Calculations on the (100) surface of HgP2 (P43212) (7.9 Å film) with r²SCAN (remark: doubtful: it includes the strain energy of another functional's geometry) yield a surface formation energy of 0.70 J m-2.
Calculations on a neutral Zr-on-Pd antisite in tetragonal Zr2PtPdCu2In2 (P-4m2) (32-atom cell, from the pure elements) with PBEsol yield a defect formation energy of 2.84 eV.
Calculations on the neutral As vacancy (site 2 of 3) in orthorhombic In4Ga4As3Sb5 (Pmm2) (32-atom cell, from the pure elements) with PET-OMAD-S+D3(BJ) (machine-learned potential) yield a defect formation energy of 2.21 eV.
With PBEsol+SOC, we obtain for tetragonal UAsSb (P4/nmm) a near-Fermi-level density of states (DOS, window half-width ≈ 0.4 eV) of 1.503 states/eV per atom, a maximum site-projected spin moment of 1.338 μ_B and a maximum absolute local orbital moment of 2.112 μ_B.
With EAM (force field), we obtain for CoNi3Cu10 (C2) a bulk elastic modulus of 130 GPa.
Calculations on monoclinic Zr2TiSiO8 (Pm) with PBEsol yield a mean high-frequency relative permittivity of 4.837 and a direction-averaged n(0) of 2.199.
Calculations on orthorhombic Ca2CoCuO4 (Cmmm) with PBEsol+SOC yield a net magnetization of 0.29 μ_B/atom.
Calculations on a (010) slab of triclinic CsLiCdO2 (P-1) (5.6 Å film) with BLYP+D3(BJ) yield an electron affinity of 1.59 eV.
With OFR2, we obtain for monoclinic Au6Ag2In (C2/m) (remark: doubtful: it includes the strain energy of another functional's geometry) a heat of formation of -0.09 eV per atom.
With r²SCAN, we obtain for a neutral Se-on-C antisite in hexagonal Zr4SnC2Se (P-6m2) (32-atom cell, from the pure elements) a defect formation energy of 1.28 eV.
With PBEsol, we obtain for a (110) slab of tetragonal Sc2O (I4_1/amd) (10.8 Å film) a near-Fermi-level density of states (DOS, window half-width ≈ 0.2 eV) of 0.956 states/eV per atom.
Calculations on a (100) slab of orthorhombic ZrPd2Cu (Pmmn) (4.6 Å film) with r²SCAN yield a surface formation energy of 1.57 J m-2.